## orthorhombic Zr₂WO₄(PO₄)₂, niobium at the zirconium position
r2SCAN with HSE06 band edges results
remark: further charges may be stable
no. of unpaired electrons for defect charge +1: 0.00
no. of unpaired electrons for defect charge 0: 1

## Cu2 In1 O4 Sc1 (P3̄m1, No. 164), vacant scandium site
r2SCAN with HSE06 band edges results
remark: further charges may be stable
no. of unpaired electrons for defect charge -2: 1
no. of unpaired electrons for defect charge -3: 0.00